crystal & system & functional & remark & result \\
\hline
a-InGaZnO$_{4}$ model prepared by cooling at 3 K/ps & O atom (bonded to 2 In and 2 Zn; 3.80 Å from the defect) at interstitial H (charge -1; as a hydroxyl; nearest metals Ga at 2.4 Å, Ga at 2.5 Å, Zn at 2.5 Å, Ga at 2.8 Å and In at 2.8 Å) & HSE06 on r2SCAN geometries & such values missed their lab check; a learned potential made the glass; the structure isn't a minimum in HSE06; metals trap two of the electrons, and in HSE06 such forms are almost never as stable as charge +1; includes a lasting rearrangement of the glass & C_Q(¹⁷O) 2.63 MHz \\
amorphous In-Ga-Zn oxide (In:Ga:Zn = 3:1:2) & O atom (bonded to 3 In; 3.53 Å from the defect) at interstitial H (charge -1; as H on metal; nearest metals Zn at 1.7 Å, Zn at 1.7 Å, In at 3.0 Å, In at 3.2 Å and Ga at 3.3 Å) & HSE06 on r2SCAN geometries & such values missed their lab check; a learned potential made the glass; the structure isn't a minimum in HSE06; usually not the lowest form at this charge; includes a lasting rearrangement of the glass & C_Q(¹⁷O) 6.33 MHz \\
amorphous Ga-Zn mixed oxide with a molar Ga-to-Zn ratio of 5:1 & O atom (bonded to 3 Ga at 1.82 to 2.22 Å), defect-free, quenched sample 1 & LAK on r2SCAN geometries & such values missed their lab check; a learned potential made the glass & C_Q(¹⁷O) 4.99 MHz \\
a-In–Ga–Zn–O with cation ratio In:Ga:Zn = 2:2:1 & O atom (bonded to 2 In and 1 Ga at 1.91 to 2.10 Å), defect-free, quenched sample 7 & r2SCAN with semicore states & such values missed their lab check; a learned potential made the glass & C_Q(¹⁷O) 5.06 MHz \\
a-In–Ga–Zn–O with cation ratio In:Ga:Zn = 1:2:1 & O atom (bonded to 2 In, 1 Ga and 1 Zn; 3.16 Å from the defect) at interstitial H (charge -1; as H on metal; nearest metals Zn at 1.7 Å, Ga at 1.9 Å, Ga at 2.5 Å, Ga at 2.8 Å and Zn at 3.1 Å) & HSE06 on r2SCAN geometries & such values missed their lab check; a learned potential made the glass; usually not the lowest form at this charge; includes a lasting rearrangement of the glass & C_Q(¹⁷O) 3.30 MHz \\
a-In–Ga–Zn–O with cation ratio In:Ga:Zn = 5:1:3 & O atom (bonded to 2 In, 1 Ga and 1 Zn; 3.29 Å from the defect) at an O vacancy (charge 0; the missing O was bonded to 2 In, 1 Ga and 1 Zn; nearest metals Ga at 1.7 Å, Zn at 1.7 Å, In at 2.5 Å, In at 3.0 Å and Ga at 3.5 Å) & HSE06 on r2SCAN geometries & such values missed their lab check; a learned potential made the glass & C_Q(¹⁷O) -3.03 MHz \\
a-In–Ga–Zn–O with cation ratio In:Ga:Zn = 1:1:4 & O atom (bonded to 1 In and 3 Zn at 1.96 to 2.10 Å), defect-free, quenched sample 3 & r2SCAN & such values missed their lab check; a learned potential made the glass & C_Q(¹⁷O) -3.29 MHz; electric-field-gradient (EFG) asymmetry η 0.56 \\
a-In–Ga–Zn–O with cation ratio In:Ga:Zn = 2:3:1 & O atom (bonded to 1 In, 1 Ga and 1 Zn at 1.82 to 2.13 Å), defect-free, quenched sample 1 & r2SCAN & such values missed their lab check; a learned potential made the glass & C_Q(¹⁷O) 4.84 MHz; electric-field-gradient (EFG) asymmetry η 0.68 \\
a-In–Ga–Zn–O with cation ratio In:Ga:Zn = 2:1:2 & O atom (bonded to 2 In and 2 Zn at 2.06 to 2.23 Å), defect-free, quenched sample 3 & r2SCAN & such values missed their lab check; a learned potential made the glass & C_Q(¹⁷O) 2.68 MHz; electric-field-gradient (EFG) asymmetry η 0.84 \\
a-In–Ga–Zn–O with cation ratio In:Ga:Zn = 2:1:1 & O atom (bonded to 1 In, 1 Ga and 1 Zn at 1.83 to 2.11 Å), defect-free, quenched sample 4 & r2SCAN & such values missed their lab check; a learned potential made the glass & C_Q(¹⁷O) -4.50 MHz; electric-field-gradient (EFG) asymmetry η 0.65 \\
a-In–Ga–Zn–O with cation ratio In:Ga:Zn = 4:2:3 & O atom (bonded to 1 Ga and 2 Zn; 3.23 Å from the defect) at an O vacancy holding one H (charge +1; as H on metal; the missing O was bonded to 1 In, 1 Ga and 1 Zn; nearest metals Ga at 1.9 Å, Zn at 2.3 Å, In at 2.6 Å, Zn at 3.0 Å and In at 3.5 Å) & HSE06 on r2SCAN geometries & such values missed their lab check; a learned potential made the glass & C_Q(¹⁷O) 4.58 MHz \\
amorphous Ga2O3 & O atom (bonded to 3 Ga; 2.26 Å from the defect) at an O vacancy (charge +2; the missing O was bonded to 4 Ga; nearest metals Ga at 1.9 Å, Ga at 2.1 Å, Ga at 2.4 Å, Ga at 2.6 Å and Ga at 3.1 Å) & LAK on r2SCAN geometries & such values missed their lab check; a learned potential made the glass & C_Q(¹⁷O) 2.74 MHz \\
amorphous In-Ga-Zn oxide (In:Ga:Zn = 4:1:1) & O atom (bonded to 3 In and 1 Ga; 2.87 Å from the defect) at interstitial H (charge +1; as a hydroxyl; nearest metals Ga at 2.4 Å, In at 2.6 Å, In at 2.6 Å, In at 2.9 Å and Ga at 3.2 Å) & r2SCAN & such values missed their lab check; a learned potential made the glass & C_Q(¹⁷O) -3.59 MHz; electric-field-gradient (EFG) asymmetry η 0.24 \\
a-In–Ga–Zn–O with cation ratio In:Ga:Zn = 2:1:3 & O atom (bonded to 1 In and 3 Zn at 1.92 to 2.18 Å), defect-free, quenched sample 2 & r2SCAN & such values missed their lab check; a learned potential made the glass; the sign means little, as η is near 1 & C_Q(¹⁷O) 3.03 MHz; electric-field-gradient (EFG) asymmetry η 0.98 \\
a-In–Ga–Zn–O with cation ratio In:Ga:Zn = 1:4:1 & O atom (bonded to 1 In, 1 Ga and 2 Zn; 3.96 Å from the defect) at interstitial H (charge +1; as a hydroxyl; nearest metals Ga at 2.5 Å, Zn at 2.5 Å, In at 3.0 Å, Ga at 3.4 Å and In at 3.4 Å) & r2SCAN & such values missed their lab check; a learned potential made the glass & C_Q(¹⁷O) -1.39 MHz; electric-field-gradient (EFG) asymmetry η 0.66 \\
amorphous In-Ga-Zn oxide (In:Ga:Zn = 1:3:6) & O atom (bonded to 1 Ga and 3 Zn at 1.87 to 2.43 Å), defect-free, quenched sample 3 & LAK on r2SCAN geometries & such values missed their lab check; a learned potential made the glass & C_Q(¹⁷O) 3.35 MHz \\
amorphous In-Ga-Zn oxide (In:Ga:Zn = 10:1:1) & O atom (bonded to 4 In; 2.80 Å from the defect) at an O vacancy holding two H (charge +2; as one H on metal and a hydroxyl; the missing O was bonded to 2 In, 1 Ga and 1 Zn; nearest metals In at 2.1 Å, Zn at 2.2 Å, In at 2.2 Å, Ga at 2.4 Å and Ga at 3.7 Å) & LAK on r2SCAN geometries & such values missed their lab check; a learned potential made the glass & C_Q(¹⁷O) 2.62 MHz \\
a-In–Ga–Zn–O with cation ratio In:Ga:Zn = 5:1:6 & O atom (bonded to 1 In and 2 Zn; to 2 In and 2 Zn without the defect; 3.49 Å from the defect) at an O vacancy holding one H (charge -1; as H on metal; the missing O was bonded to 1 In, 1 Ga and 1 Zn; nearest metals In at 1.7 Å, In at 2.0 Å, In at 2.3 Å, Zn at 2.3 Å and Zn at 3.7 Å) & LAK on r2SCAN geometries & such values missed their lab check; a learned potential made the glass; the structure isn't a minimum in HSE06; metals trap two of the electrons, and in HSE06 such forms are almost never as stable as charge +1 & C_Q(¹⁷O) 2.73 MHz \\
amorphous In-Zn mixed oxide with a molar In-to-Zn ratio of 2:1 & O atom (bonded to 3 In at 2.07 to 2.11 Å), defect-free, quenched sample 2 & r2SCAN with semicore states & such values missed their lab check; a learned potential made the glass & C_Q(¹⁷O) 2.66 MHz \\